First-principles data

Crystal, Symmetry, Case, Functional, Remark, Energy above its best site as an adatom on the terrace [eV]
Cu, "Fm-3m, No. 225", "solute Ag on the (111) surface, (557) vicinal, no reconstruction, ⟨110⟩/{100} steps, terrace width 12.4 Å, Ag terrace adatom (hcp hollow), Ag–Ag separation 7.6 Å along the step direction", DFT (PBEsol), not checked against measurements; on a coarse k-mesh, 0.04
Ru, "P63/mmc, No. 194", "solute Mo on the (0001) surface, close-packed B step with a triangular microfacet, on unreconstructed stepped (01-19) with terraces averaging 10.5 Å wide between alternating A- and B-type steps, one Mo atom every 8.1 Å along the step direction, adsorbed in a terrace fcc hollow", DFT (PBEsol), not checked against measurements; on a coarse k-mesh, 0.48